DFT results

* Ag2ZnIn2S5 in Cm, no. 8, (010) surface, 4.0 Å film: HSE calculated band gap 2.4 eV
* LiMgCl2Br in P21/m, no. 11: HSE calculated band gap 6.1 eV
* Y6MnSn2, (10-10) thin film, about 14 Å thick (on the ordered crystal's own axes), with Ge for the outermost Sn: HSE calculated band gap 0.0 eV
* AsSe2 in C2/m, no. 12, 2D slab, 1 layer: HSE06+D3 calculated band gap 1.5 eV